We ran DFT (r2SCAN) on Cu substituting for Mn in MnIr3 in P-6m2 (1 in 9) and found that its substitution energy is 1.05 eV.
When TiIr in Cmcm, #63 is calculated with DFT (PBEsol), the formation energy is -0.86 eV per atom.
We ran hybrid DFT (HSE06) on a neutral Mg vacancy in Mg2NiCu3 in R-3m (24-atom cell, from the pure elements) (remark: doubtful: it includes the strain energy of another functional's geometry) and found that its formation energy is 1.69 eV.
When the (010) surface of CuInS2 in Pna21 (15.5 Å film) is calculated with HISS, the computed smallest direct gap is 2.168 eV. Measurements on bulk CuInS2 (tetragonal, I-42d) find a band gap of 1.5 eV (direct).
We ran MS1 on Hf_Nb in β-diniobium carbide (1 in 18) and found that its density of states within about 0.4 eV of the Fermi level is 0.494 states/eV per atom.
We ran DFT (PBEsol) on a (101) film of Ca5Ag4Zn (about 7 Å thick ({510} on the underlying cubic axes), with Li for the outermost Ag) and found that its density of states within about 0.2 eV of the Fermi level is 0.804 states/eV per atom.
We ran PET-MAD-S 1.6 (machine-learned potential) on the (10-10) surface of Ga3As2Sb in P31m (18.5 Å film) and found that its surface energy is 0.51 J/m².
When neutral V_Zn (site 4 of 8) in Zn8S3Se3Te2 in P3m1, #156 (48-atom cell) is calculated with hybrid DFT (HSE06), the computed widest gap near the Fermi level is 1.070 eV, the computed gap between filled and empty levels is 0.000 eV and the largest spin moment on one atom is 0.140 μB.